Relaxed structures from a DFT study of the aqueous cleavage of the Ge-Ge bond of Ge(OH)2-Ge on an edge of a ten-atom cage cut from germanium and capped with H, as on a (100) face (a cluster model of germanium) by F⁻; 3 further explicit waters

They can include metastable forms and fragments. Learned potentials proposed many of the starting structures.

The reactants' complex (1 F, 10 Ge, 22 H and 5 O atoms, charge -1, singlet), relaxed in B3LYP-D4 in a continuum of water:
38
pbc="F F F"
O -2.772 0.781 -0.254
Ge -1.503 -0.534 -0.333
O -2.265 -1.846 -1.355
Ge -1.164 -1.442 1.905
Ge -0.084 0.258 3.283
Ge 1.979 1.008 2.214
Ge 3.47 -0.915 1.997
Ge 2.424 -2.624 0.603
Ge 0.338 -3.349 1.645
Ge 2.004 -1.694 -1.615
Ge 0.54 0.252 -1.435
Ge 1.587 1.934 -0.01
F -3.14 1.656 -2.657
O -2.095 3.022 1.144
O -1.368 3.558 -2.433
O -2.398 -0.526 -3.82
H -2.951 1.137 -1.175
H -2.339 -1.507 -2.28
H -2.53 -1.872 2.499
H 0.264 -0.368 4.658
H -1.043 1.438 3.555
H 2.649 2.089 3.106
H 4.819 -0.476 1.373
H 3.793 -1.494 3.398
H 3.376 -3.845 0.476
H 0.632 -3.969 3.034
H -0.342 -4.449 0.794
H 1.354 -2.759 -2.534
H 3.347 -1.291 -2.274
H 0.22 0.822 -2.838
H 2.936 2.382 -0.627
H 0.7 3.204 0.064
H -1.164 3.183 0.927
H -2.322 2.197 0.644
H -2.033 2.822 -2.519
H -0.779 3.274 -1.718
H -2.677 0.342 -3.405
H -1.462 -0.4 -4.039

The products' complex (1 F, 10 Ge, 22 H and 5 O atoms, charge -1, singlet), relaxed in B3LYP-D4 in a continuum of water:
38
pbc="F F F"
O 0.495 -2.811 -0.123
Ge 0.963 -1.857 -1.589
O -0.304 -1.689 -2.755
Ge 2.481 -0.056 -0.929
Ge 3.091 -0.451 1.401
Ge 1.454 0.482 2.946
Ge 1.384 2.888 2.55
Ge 0.427 3.327 0.348
Ge 1.715 2.215 -1.403
Ge -1.891 2.577 0.357
Ge -1.904 0.166 0.669
Ge -0.776 -0.486 2.725
F 2.113 -3.08 -2.337
O -1.489 0.628 -3.269
O -2.171 -3.553 0.108
O -2.618 -2.814 -2.448
H -0.463 -3.045 -0.074
H -1.171 -0.446 -0.533
H 3.73 -0.302 -1.817
H 4.46 0.225 1.667
H 3.288 -1.969 1.624
H 1.954 0.216 4.393
H 2.815 3.475 2.645
H 0.534 3.599 3.632
H 0.482 4.85 0.048
H 3.008 3.037 -1.645
H 0.936 2.226 -2.739
H -2.664 3.28 1.498
H -2.595 2.954 -0.97
H -3.345 -0.403 0.66
H -0.706 -2.027 2.841
H -1.624 0.007 3.926
H -1.005 -0.222 -3.04
H -1.19 1.263 -2.602
H -2.632 -2.921 0.681
H -2.436 -3.304 -0.817
H -2.652 -3.575 -3.046
H -1.695 -2.404 -2.582

An intermediate (1 F, 10 Ge, 22 H and 5 O atoms, charge -1, singlet), relaxed in B3LYP-D4 in a continuum of water:
38
pbc="F F F"
O 2.651 -0.497 0.509
Ge 0.866 -1.221 0.32
O 1.651 -2.886 0.415
Ge 0.282 -0.261 -1.852
Ge 1.062 2.055 -1.783
Ge 0.04 3.225 0.106
Ge -2.383 3.204 -0.193
Ge -3.177 0.895 -0.212
Ge -2.144 -0.248 -2.108
Ge -2.621 -0.109 1.945
Ge -0.201 -0.147 2.25
Ge 0.576 2.175 2.247
F -0.89 -2.473 0.161
O -1.407 -3.816 2.337
O 4.058 -0.608 -1.764
O 3.264 -3.306 -1.824
H 2.614 0.447 0.723
H 0.92 -3.521 0.347
H 0.961 -1.025 -3.019
H 2.606 2.119 -1.68
H 0.678 2.798 -3.089
H 0.547 4.695 0.123
H -3.07 3.998 0.948
H -2.763 3.914 -1.518
H -4.72 0.884 -0.391
H -2.704 -1.682 -2.267
H -2.534 0.518 -3.4
H -3.26 0.767 3.056
H -3.254 -1.513 2.084
H 0.191 -0.845 3.579
H 2.106 2.234 2.493
H -0.088 2.977 3.395
H -1.226 -3.291 1.511
H -2.024 -3.261 2.836
H 3.535 -0.528 -0.915
H 3.574 -0.053 -2.395
H 2.683 -3.223 -1.033
H 3.6 -2.39 -1.941

An intermediate (1 F, 10 Ge, 22 H and 5 O atoms, charge -1, singlet), relaxed in B3LYP-D4 in a continuum of water:
38
pbc="F F F"
O -0.087 2.127 -1.181
Ge 1.031 0.941 -1.957
O 2.706 1.331 -1.436
Ge 0.483 -1.439 -1.922
Ge 1.639 -2.491 -0.036
Ge 0.233 -2.903 1.917
Ge -1.873 -3.827 1.097
Ge -3.103 -2.043 -0.029
Ge -1.951 -1.598 -2.134
Ge -3.238 -0.042 1.377
Ge -1.02 0.99 1.829
Ge -0.197 -0.886 3.238
F 0.964 1.641 -3.616
O 3.308 3.96 -1.759
O 2.528 1.284 1.383
O 0.773 4.708 -1.112
H -0.331 1.83 -0.261
H 2.945 2.29 -1.566
H 1.153 -1.894 -3.245
H 2.89 -1.642 0.286
H 2.154 -3.838 -0.604
H 0.981 -3.995 2.736
H -2.706 -4.38 2.282
H -1.628 -5.022 0.139
H -4.512 -2.569 -0.429
H -2.204 -2.74 -3.15
H -2.437 -0.29 -2.806
H -4.198 0.922 0.612
H -4.083 -0.491 2.613
H -1.53 1.879 3.053
H 1.151 -0.562 3.955
H -1.12 -1.379 4.4
H 3.908 4.268 -1.062
H 0.309 5.192 -1.812
H 2.686 1.283 0.414
H 1.554 1.256 1.449
H 2.422 4.336 -1.522
H 0.401 3.79 -1.142
